First-principles data

According to PBEsol on HSE06 geometries, interstitial O paired with interstitial O (O$_{\mathrm{i}}$–O$_{\mathrm{i}}$) in orthorhombic HfO$_{2}$ (hafnium oxide) (space group #29) (charge state +1, total spin 1/2, approximate point group C1) (remark: this charge is never the stable one; the electron may be partly the host's own) has a total net spin on hafnium atoms of 0.00 electrons and a total net spin on oxygen atoms of 1.00 electrons.